Calculated properties

La6Pt3Ag [P21/m]; r2SCAN meta-GGA; electrons per atom (filled shells, La 5d) 2.1; band centre from the Fermi level (filled shells, La 5d) -2.12 eV; electrons per atom (filled shells, La 4f) 0.2; band centre from the Fermi level (filled shells, La 4f) -2.45 eV; electrons per atom (filled shells, Pt 5d) 8.8; band centre from the Fermi level (filled shells, Pt 5d) -3.93 eV
La2MnPd3Ge4 [P-4m2]; r2SCAN meta-GGA; electrons per atom (filled shells, La 5d) 2.1; band centre from the Fermi level (filled shells, La 5d) -2.48 eV; electrons per atom (filled shells, La 4f) 0.2; band centre from the Fermi level (filled shells, La 4f) -1.77 eV; electrons per atom (filled shells, Mn 3d) 5.5; band centre from the Fermi level (filled shells, Mn 3d) -3.20 eV